Simulation summary

Within r²SCAN+rVV10//rev-vdW-DF2, CH2C(CH)CH2 adsorbed on Ru/Si-terminated CsCl-type RuSi(110) (remark: the same calculation in rev-vdW-DF2 missed its lab check) is found to have an E_form using CH4 gas and H2 gas as references of 4.76 eV.
the chlorine-on-oxygen substitutional defect in InGaZnO4 (amorphous, low density, 5.24 g/cm³) (at an O site originally bonded to Zn at 1.99 Å, Zn at 2.00 Å, In at 2.05 Å, In at 2.16 Å, Fermi level at the conduction band minimum, against ½Cl2 and ½O2) was studied in HSE06 (relaxed in HSE06) (remark: a learned potential made the glass; not checked against measurements; one site in one model; the ion has left its site, so it's more like an interstitial near a neutral vacancy), where its E^f (q = -1) equals 2.66 eV.
adsorbed CHOH on Mo(321) was studied in RPBE//rev-vdW-DF2 (remark: the same calculation in rev-vdW-DF2 missed its lab check), where its E_f [CH4(g)/H2O(g)/H2(g) reference] equals 1.73 eV.
Within r²SCAN+rVV10//rev-vdW-DF2, Al(CH3)3F/Al3Ti(110) (Al-terminated) (remark: the same calculation in rev-vdW-DF2 missed its lab check) is found to have an energy of formation from Al(s), CH4(g), HF(g) and H2(g) of -0.50 eV.
Within r²SCAN, a +2 charged peroxide defect (self-trapped holes) in amorphous indium gallium zinc oxide (In:Ga:Zn = 3:1:2) (on atoms within a few Å of an O site at the top of the valence band, originally bonded to Zn at 1.97 Å, Zn at 1.99 Å, In at 2.09 Å, Zn at 2.17 Å, Fermi level at the conduction band minimum, against the perfect film) (remark: a learned potential made the glass; not checked against measurements, and a related check on crystals missed; one site in one model; the holes would rather be in the valence band) is found to have an E^f (q = +2) of 2.59 eV.
Within r²SCAN+rVV10//rev-vdW-DF2, adsorbed CH3C(C)CC(CH3)CO on Ru(10-11) (remark: the same calculation in rev-vdW-DF2 missed its lab check) is found to have an E_f [CH4(g)/H2O(g)/H2(g) reference] of 5.58 eV.
Within r²SCAN+rVV10//rev-vdW-DF2, Al(EtCp)I adsorbed on Al/Ir-terminated IrAl(110) (remark: the same calculation in rev-vdW-DF2 missed its lab check; some starts fell apart, so it may be short-lived) is found to have an energy of formation from Al(s), CH4(g), HI(g) and H2(g) of 3.01 eV.
O at an interstitial site in amorphous In-Zn oxide (In:Zn = 1:2 at. ratio) (at a site where it rests at charge 0 as a peroxide ion, with O bonded to Zn at 2.00 Å, Zn at 2.07 Å, In at 2.24 Å, and O bonded to In at 2.19 Å, In at 2.51 Å, Fermi level at the conduction band minimum, against ½O2) was studied in HSE06 (relaxed in HSE06) (remark: a learned potential made the glass; not checked against measurements, and a related check on crystals missed; one site in one model), where its E^f (q = 0) equals 0.59 eV and its E^f (q = -2) equals -0.95 eV.
Within r²SCAN+rVV10//rev-vdW-DF2, Rh(CH3C(O)CHC(CH2)O)(acac)2 adsorbed on Rh(211) (acac: acetylacetonate) (remark: the same calculation in rev-vdW-DF2 missed its lab check; the slab's lower magnetic state isn't used) is found to have an energy of formation from Rh(s), CH4(g), H2O(g) and H2(g) of 13.71 eV.
Within HISS, O vacancy in the vicinity of the a-In3GaZn2O8/a-HfO2 interface (2.0 Å into the amorphous HfO2 from interface 1, at a site bonded to 2 Hf + 1 Zn, Fermi level at the VBM of amorphous In3GaZn2O8, against O2 molecules) (remark: one site in one model; a lower structure may be missing; not checked against measurements) is found to have a defect formation energy E_f for q = +2 of -1.15 eV.
CH3NCH adsorbed on Cu(111) was studied in optB88-vdW//rev-vdW-DF2 (remark: the same calculation in rev-vdW-DF2 missed its lab check), where its E_f [CH4(g)/NH3(g)/H2(g) reference] equals 2.84 eV.
Within RPBE//rev-vdW-DF2, adsorbed CH3NC(CH3)(O)NCH3 on Ir(111) (remark: the same calculation in rev-vdW-DF2 missed its lab check) is found to have a formation energy relative to CH4(g), NH3(g), H2O(g) and H2(g) of 6.74 eV.